Computed values

| Compound | System | Functional | Remark | ¹⁷O isotropic hfcc [MHz] | Principal value of A(¹⁷O) with the smallest magnitude [MHz] | Intermediate-magnitude principal value of the ¹⁷O hyperfine tensor [MHz] | Principal ¹⁷O hyperfine coupling constant of largest magnitude [MHz] |
|---|---|---|---|---|---|---|---|
| Ga-Zn-O in the amorphous phase (Ga:Zn at. ratio 2:1) | O atom (neighbours Ga at 1.84 Å (which has 4 O), Zn at 1.96 Å (4 O), Zn at 2.05 Å (4 O); 5.2 Å from the defect) at an O vacancy (charge +1; the missing O was bonded to 3 Ga; nearest metals Ga at 1.5 Å, Ga at 2.2 Å, Ga at 2.6 Å, Zn at 3.3 Å and Ga at 3.3 Å) | LAK on r2SCAN geometries | not checked against measurements; a learned potential made the glass; this form is never the stable one in HSE06 | -70.8 | -59.8 | -60.0 | -92.5 |
| a-Ga₂O₃ | O atom (neighbours Ga at 1.85 Å (which has 3 O), Ga at 1.91 Å (5 O), Ga at 1.95 Å (5 O); 2.91 Å from the defect) at an O vacancy (charge +1; the missing O was bonded to 3 Ga; nearest metals Ga at 1.7 Å, Ga at 2.0 Å, Ga at 2.3 Å, Ga at 3.1 Å and Ga at 3.6 Å) | LAK on r2SCAN geometries | not checked against measurements; a learned potential made the glass; this form is never the stable one in HSE06 | -53.5 | -42.1 | -42.1 | -76.5 |
| non-crystalline In–Ga–Zn oxide with [In]:[Ga]:[Zn] = 2:3:1 | O atom (neighbours Ga at 1.93 Å (which has 3 O), Zn at 1.97 Å (4 O), Ga at 2.05 Å (5 O), In at 2.25 Å (5 O); 2.41 Å from the defect) at an O vacancy holding one H (charge 0; as H on metal; the missing O was bonded to 1 In and 2 Ga; nearest metals Ga at 1.8 Å, Ga at 1.9 Å, In at 2.2 Å, Ga at 3.5 Å and Ga at 3.8 Å) | r2SCAN | not checked against measurements; a learned potential made the glass; this form is never the stable one in HSE06 | -49.8 | -42.0 | -42.1 | -65.2 |
| non-crystalline In–Ga–Zn oxide with [In]:[Ga]:[Zn] = 1:4:1 | O atom (neighbours Ga at 1.88 Å (which has 4 O), Ga at 2.05 Å (5 O), In at 2.16 Å (4 O), Ga at 2.33 Å (6 O); 3.24 Å from the defect) at an O vacancy (charge +1; the missing O was bonded to 1 In, 1 Ga and 1 Zn; nearest metals In at 2.0 Å, Ga at 2.1 Å, Zn at 2.2 Å, Ga at 3.3 Å and Ga at 3.7 Å) | HSE06 on r2SCAN geometries | not checked against measurements; a learned potential made the glass; this form is never the stable one in HSE06 | -76.0 | -64.0 | -64.0 | -100 |
| non-crystalline In–Ga–Zn oxide with [In]:[Ga]:[Zn] = 4:1:1 | O atom (neighbours In at 2.12 Å (which has 5 O), In at 2.17 Å (6 O), In at 2.23 Å (5 O), In at 2.24 Å (6 O); 2.74 Å from the defect) at an O vacancy (charge +1; the missing O was bonded to 4 In; nearest metals In at 2.2 Å, In at 2.2 Å, In at 2.3 Å, In at 2.7 Å and In at 3.8 Å) | r2SCAN | not checked against measurements; a learned potential made the glass; it may ionize in a larger cell; this form is never the stable one in HSE06 | -86.0 | -76.0 | -77.0 | -105 |
| Ga-Zn-O in the amorphous phase (Ga:Zn at. ratio 1:5) | O atom (neighbours Zn at 1.96 Å (which has 4 O), Zn at 1.98 Å (4 O), Zn at 1.98 Å (4 O), Zn at 2.13 Å (4 O); 2.45 Å from the defect) with the most spin in its sphere at interstitial H (charge 0; as H on metal; nearest metals Zn at 1.7 Å, Zn at 1.7 Å, Ga at 2.9 Å, Zn at 3.0 Å and Zn at 3.1 Å) | HSE06 on r2SCAN geometries | a learned potential made the glass; the structure isn't a minimum in HSE06; this form is never the stable one in HSE06 | -42.0 | -5.0 | -6.0 | -115 |
| a-InGaZnO₄ (cooling rate 3 K/ps) | O atom (neighbours Ga at 1.82 Å (which has 3 O), In at 2.13 Å (5 O), In at 2.19 Å (6 O); 2.79 Å from the defect) at an O vacancy (charge +1; the missing O was bonded to 1 In and 2 Ga; nearest metals Ga at 1.8 Å, Ga at 2.0 Å, In at 2.5 Å, In at 3.2 Å and Ga at 3.7 Å) | HSE06 on r2SCAN geometries | not checked against measurements; a learned potential made the glass; this form is never the stable one in HSE06 | -22.8 | -6.1 | -6.7 | -55.6 |
| non-crystalline In–Ga–Zn oxide with [In]:[Ga]:[Zn] = 1:3:2 | O atom (neighbours Ga at 1.87 Å (which has 4 O), Zn at 1.99 Å (5 O), In at 2.13 Å (4 O); 5.29 Å from the defect) at an O vacancy (charge +1; the missing O was bonded to 2 Ga and 1 Zn; nearest metals Zn at 2.0 Å, Ga at 2.3 Å, Ga at 2.4 Å, Ga at 3.0 Å and In at 3.4 Å) | LAK on r2SCAN geometries | not checked against measurements; a learned potential made the glass; this form is never the stable one in HSE06 | -101 | -84.0 | -84.0 | -135 |
| non-crystalline In–Ga–Zn oxide with [In]:[Ga]:[Zn] = 2:1:1 | O atom (neighbours Ga at 1.88 Å (which has 3 O), Zn at 2.06 Å (4 O), Zn at 2.09 Å (4 O), In at 2.30 Å (5 O); 2.35 Å from the defect) at an O vacancy (charge +1; the missing O was bonded to 1 In, 1 Ga and 1 Zn; nearest metals Ga at 1.7 Å, In at 1.9 Å, Zn at 2.0 Å, Ga at 3.2 Å and Zn at 3.5 Å) | r2SCAN | not checked against measurements; a learned potential made the glass; this form is never the stable one in HSE06 | -66.0 | -52.9 | -53.0 | -92.0 |
| Ga-Zn-O in the amorphous phase (Ga:Zn at. ratio 1:1) | O atom (neighbours Ga at 1.83 Å (which has 3 O), Ga at 1.86 Å (4 O), Zn at 2.18 Å (4 O); 2.8 Å from the defect) at an O vacancy (charge +1; the missing O was bonded to 1 Ga and 2 Zn; nearest metals Zn at 1.7 Å, Ga at 1.9 Å, Zn at 2.1 Å, Ga at 3.1 Å and Ga at 3.4 Å) | LAK on r2SCAN geometries | not checked against measurements; a learned potential made the glass; this form is never the stable one in HSE06 | -39.5 | -24.5 | -24.9 | -69.2 |
| non-crystalline In–Ga–Zn oxide with [In]:[Ga]:[Zn] = 1:2:1 | O atom (neighbours Ga at 1.86 Å (which has 3 O), Ga at 1.96 Å (4 O), In at 2.17 Å (6 O), Zn at 2.34 Å (5 O); 3.02 Å from the defect) at an O vacancy (charge +1; the missing O was bonded to 1 In, 2 Ga and 1 Zn; nearest metals Ga at 1.8 Å, Zn at 2.3 Å, Ga at 2.4 Å, In at 2.5 Å and Ga at 3.6 Å) | r2SCAN | not checked against measurements; a learned potential made the glass; this form is never the stable one in HSE06 | -41.0 | -29.8 | -30.0 | -63.1 |
| amorphous In-Zn oxide (In:Zn = 1:2) | O atom (neighbours Zn at 1.94 Å (which has 4 O), Zn at 1.94 Å (4 O), Zn at 1.99 Å (4 O), In at 2.35 Å (6 O); 2.37 Å from the defect) with the most spin in its sphere at interstitial H (charge 0; as H on metal; nearest metals Zn at 1.8 Å, Zn at 2.0 Å, In at 2.2 Å, Zn at 3.1 Å and Zn at 3.1 Å) | HSE06 on r2SCAN geometries | a learned potential made the glass; the structure isn't a minimum in HSE06; this form is never the stable one in HSE06 | -31.0 | 7.0 | 7.0 | -106 |
| amorphous In-Ga-Zn oxide (In:Ga:Zn = 5:1:6) | O atom (neighbours Zn at 2.03 Å (which has 4 O), In at 2.14 Å (3 O), In at 2.17 Å (5 O), In at 2.21 Å (6 O); 3.26 Å from the defect) at an O vacancy holding one H (charge 0; as H on metal; the missing O was bonded to 2 In and 2 Zn; nearest metals In at 2.0 Å, Zn at 2.0 Å, In at 2.2 Å, Zn at 2.7 Å and Ga at 3.6 Å) | r2SCAN | not checked against measurements; a learned potential made the glass; this form is never the stable one in HSE06 | -43.6 | -34.8 | -34.9 | -61.1 |
| In-Ga-O in the amorphous phase (In:Ga at. ratio 1:2) | O atom (neighbours Ga at 1.98 Å (which has 5 O), Ga at 2.03 Å (4 O), In at 2.23 Å (7 O), In at 2.27 Å (5 O); 2.59 Å from the defect) at an O vacancy (charge +1; the missing O was bonded to 3 Ga; nearest metals Ga at 1.8 Å, Ga at 2.0 Å, Ga at 2.2 Å, In at 3.3 Å and Ga at 3.4 Å) | HSE06 on r2SCAN geometries | not checked against measurements; a learned potential made the glass; this form is never the stable one in HSE06 | -59.2 | -45.3 | -45.4 | -87.0 |
| non-crystalline In–Ga–Zn oxide with [In]:[Ga]:[Zn] = 3:2:1 | O atom (neighbours Ga at 1.80 Å (which has 4 O), Ga at 1.84 Å (3 O), Zn at 1.97 Å (4 O); 3.05 Å from the defect) at an O vacancy (charge +1; the missing O was bonded to 1 In, 1 Ga and 1 Zn; nearest metals Ga at 1.9 Å, Zn at 2.5 Å, In at 2.6 Å, In at 3.1 Å and Ga at 3.4 Å) | LAK on r2SCAN geometries | not checked against measurements; a learned potential made the glass; it may ionize in a larger cell; this form is never the stable one in HSE06 | -43.3 | -35.1 | -35.4 | -59.4 |
| In-Ga-O in the amorphous phase (In:Ga at. ratio 1:1) | O atom (neighbours Ga at 1.86 Å (which has 3 O), In at 2.21 Å (6 O), In at 2.21 Å (6 O), In at 2.40 Å (6 O); 3.1 Å from the defect) at an O vacancy (charge +1; the missing O was bonded to 1 In and 2 Ga; nearest metals Ga at 1.7 Å, In at 1.9 Å, Ga at 2.5 Å, Ga at 3.3 Å and In at 3.4 Å) | LAK on r2SCAN geometries | not checked against measurements; a learned potential made the glass; this form is never the stable one in HSE06 | -26.8 | -19.5 | -19.8 | -41.1 |
| Ga-Zn-O in the amorphous phase (Ga:Zn at. ratio 5:1) | O atom (neighbours Ga at 1.83 Å (which has 3 O), Zn at 1.91 Å (5 O), Zn at 1.97 Å (4 O); 3.34 Å from the defect) at an O vacancy (charge +1; the missing O was bonded to 3 Ga; nearest metals Ga at 1.8 Å, Ga at 1.9 Å, Ga at 2.5 Å, Zn at 3.1 Å and Ga at 3.4 Å) | HSE06 on r2SCAN geometries | not checked against measurements; a learned potential made the glass; this form is never the stable one in HSE06 | -43.5 | -32.3 | -32.3 | -66.0 |
| non-crystalline In–Ga–Zn oxide with [In]:[Ga]:[Zn] = 1:3:6 | O atom (neighbours Zn at 1.90 Å (which has 4 O), Zn at 2.00 Å (3 O), Zn at 2.02 Å (5 O), In at 2.09 Å (6 O); 3.14 Å from the defect) at an O vacancy (charge +1; the missing O was bonded to 4 Zn; nearest metals Zn at 1.8 Å, Zn at 2.1 Å, Zn at 2.7 Å, Zn at 2.8 Å and Ga at 3.5 Å) | r2SCAN | not checked against measurements; a learned potential made the glass; this form is never the stable one in HSE06 | -44.5 | -36.3 | -36.4 | -60.8 |
| amorphous In-Zn oxide (In:Zn = 1:3) | O atom (neighbours Zn at 1.88 Å (which has 3 O), In at 2.13 Å (5 O), In at 2.26 Å (6 O), In at 2.41 Å (5 O); 2.52 Å from the defect) at an O vacancy (charge +1; the missing O was bonded to 2 In and 2 Zn; nearest metals Zn at 1.8 Å, In at 2.1 Å, Zn at 2.2 Å, In at 2.9 Å and Zn at 3.0 Å) | HSE06 on r2SCAN geometries | not checked against measurements; a learned potential made the glass; it may ionize in a larger cell; this form is never the stable one in HSE06 | -54.7 | -44.9 | -45.4 | -73.9 |
| non-crystalline In–Ga–Zn oxide with [In]:[Ga]:[Zn] = 1:1:2 | O atom (neighbours Ga at 1.85 Å (which has 3 O), Zn at 2.00 Å (4 O), In at 2.26 Å (6 O); 2.75 Å from the defect) at an O vacancy (charge +1; the missing O was bonded to 1 In, 1 Ga and 2 Zn; nearest metals Ga at 1.7 Å, Zn at 2.2 Å, In at 2.4 Å, Zn at 2.9 Å and Ga at 3.2 Å) | HSE06 on r2SCAN geometries | not checked against measurements; a learned potential made the glass; this form is never the stable one in HSE06 | -40.4 | -29.1 | -29.5 | -62.5 |
| In-Ga-O in the amorphous phase (In:Ga at. ratio 1:5) | O atom (neighbours Ga at 1.88 Å (which has 4 O), Ga at 1.95 Å (4 O), In at 2.29 Å (7 O), In at 2.58 Å (5 O); 3.02 Å from the defect) at an O vacancy holding one H (charge 0; as H on metal; the missing O was bonded to 1 In and 2 Ga; nearest metals Ga at 1.9 Å, In at 2.1 Å, Ga at 2.1 Å, Ga at 3.1 Å and Ga at 3.6 Å) | LAK on r2SCAN geometries | not checked against measurements; a learned potential made the glass; this form is never the stable one in HSE06 | -111 | -95.0 | -95.0 | -143 |
| In-Ga-O in the amorphous phase (In:Ga at. ratio 2:1) | O atom (neighbours In at 2.11 Å (which has 5 O), In at 2.17 Å (4 O), In at 2.18 Å (6 O), In at 2.29 Å (6 O); 3.33 Å from the defect) at an O vacancy (charge +1; the missing O was bonded to 2 In and 1 Ga; nearest metals In at 1.8 Å, In at 2.1 Å, Ga at 2.6 Å, Ga at 3.2 Å and Ga at 3.4 Å) | HSE06 on r2SCAN geometries | not checked against measurements; a learned potential made the glass; this form is never the stable one in HSE06 | -34.9 | -26.6 | -26.8 | -51.4 |
| amorphous In-Ga-Zn oxide (In:Ga:Zn = 3:1:2) | O atom (neighbours Ga at 1.86 Å (which has 4 O), Zn at 1.87 Å (4 O), In at 2.16 Å (5 O); 3.18 Å from the defect) at an O vacancy (charge +1; the missing O was bonded to 1 In and 2 Zn; nearest metals In at 2.0 Å, Zn at 2.1 Å, Zn at 2.2 Å, In at 3.3 Å and Ga at 3.5 Å) | r2SCAN | not checked against measurements; a learned potential made the glass; this form is never the stable one in HSE06 | -43.5 | -28.8 | -28.9 | -72.9 |
| amorphous In-Ga-Zn oxide (In:Ga:Zn = 2:2:1) | O atom (neighbours Ga at 1.80 Å (which has 5 O), Zn at 1.94 Å (4 O), Zn at 1.95 Å (4 O); H at 2.22 Å; 2.22 Å from the defect) at interstitial H (charge 0; as H on metal; nearest metals Zn at 2.0 Å, Zn at 2.1 Å, Ga at 2.8 Å, Zn at 2.9 Å and Ga at 3.0 Å) | HSE06 on r2SCAN geometries | a learned potential made the glass; this form is never the stable one in HSE06 | -38.0 | -19.4 | -19.8 | -74.9 |
| non-crystalline In–Ga–Zn oxide with [In]:[Ga]:[Zn] = 1:1:4 | O atom (neighbours Zn at 2.05 Å (which has 5 O), Zn at 2.05 Å (4 O), In at 2.15 Å (5 O), In at 2.22 Å (4 O); 2.39 Å from the defect) at an O vacancy (charge +1; the missing O was bonded to 2 In and 2 Zn; nearest metals In at 1.7 Å, Zn at 2.0 Å, Zn at 2.3 Å, Ga at 3.0 Å and In at 3.1 Å) | HSE06 on r2SCAN geometries | not checked against measurements; a learned potential made the glass; this form is never the stable one in HSE06 | -39.9 | -28.8 | -29.1 | -61.9 |
| In-Zn-O in the amorphous phase (In:Zn at. ratio 1:5) | O atom (neighbours Zn at 1.93 Å (which has 4 O), Zn at 2.05 Å (4 O), In at 2.16 Å (6 O), In at 2.23 Å (6 O); 5.12 Å from the defect) at interstitial H (charge 0; as H on metal; nearest metals Zn at 1.7 Å, Zn at 1.7 Å, In at 2.8 Å, Zn at 3.0 Å and In at 3.0 Å) | r2SCAN | a learned potential made the glass; the structure isn't a minimum in HSE06; this form is never the stable one in HSE06 | -11.8 | 1.8 | 2.1 | -39.4 |
| non-crystalline In–Ga–Zn oxide with [In]:[Ga]:[Zn] = 10:1:1 | O atom (neighbours In at 2.11 Å (which has 3 O), In at 2.19 Å (6 O), In at 2.21 Å (6 O), In at 2.33 Å (6 O); 3.4 Å from the defect) at an O vacancy (charge +1; the missing O was bonded to 3 In and 1 Zn; nearest metals In at 2.2 Å, In at 2.2 Å, Zn at 2.7 Å, In at 2.8 Å and Zn at 3.7 Å) | HSE06 on r2SCAN geometries | not checked against measurements; a learned potential made the glass; this form is never the stable one in HSE06 | -36.3 | -26.0 | -26.2 | -56.6 |
| non-crystalline In–Ga–Zn oxide with [In]:[Ga]:[Zn] = 2:1:2 | O atom (neighbours Ga at 1.84 Å (which has 3 O), In at 2.12 Å (4 O), In at 2.24 Å (6 O); 3.06 Å from the defect) at an O vacancy (charge +1; the missing O was bonded to 2 In, 1 Ga and 1 Zn; nearest metals Ga at 1.8 Å, Zn at 1.9 Å, In at 2.7 Å, In at 2.8 Å and Zn at 3.3 Å) | LAK on r2SCAN geometries | not checked against measurements; a learned potential made the glass; this form is never the stable one in HSE06 | -40.8 | -29.7 | -30.3 | -62.4 |
| amorphous In-Ga-Zn oxide (In:Ga:Zn = 2:1:3) | O atom (neighbours Ga at 1.86 Å (which has 4 O), In at 2.16 Å (5 O), In at 2.23 Å (6 O), In at 2.33 Å (6 O); 2.77 Å from the defect) at an O vacancy (charge +1; the missing O was bonded to 2 In, 1 Ga and 1 Zn; nearest metals Ga at 1.8 Å, In at 2.3 Å, In at 2.4 Å, Zn at 2.5 Å and Ga at 3.2 Å) | LAK on r2SCAN geometries | not checked against measurements; a learned potential made the glass; it may ionize in a larger cell; this form is never the stable one in HSE06 | -54.3 | -47.0 | -47.5 | -68.4 |
| Ga-Zn-O in the amorphous phase (Ga:Zn at. ratio 1:2) | O atom (neighbours Zn at 1.98 Å (which has 4 O), Ga at 2.00 Å (3 O), Zn at 2.06 Å (4 O), Zn at 2.31 Å (4 O); 4.35 Å from the defect) at an O vacancy holding one H (charge 0; as H on metal; the missing O was bonded to 1 Ga and 3 Zn; nearest metals Zn at 1.7 Å, Zn at 1.9 Å, Zn at 2.3 Å, Ga at 2.7 Å and Zn at 3.3 Å) | r2SCAN | not checked against measurements; a learned potential made the glass; this form is never the stable one in HSE06 | -146 | -128 | -129 | -181 |